Simulation summary

crystal & space group & theory & remark & formation energy referenced to the Imm2 phases of Ga$_{3}$Al$_{2}$N$_{5}$ and In$_{3}$Al$_{2}$N$_{5}$ [meV/atom] \\
\hline
InGa$_{2}$Al$_{2}$N$_{5}$ & #8 & AM05 & doubtful: it includes the strain energy of another functional's geometry & 15.70 \\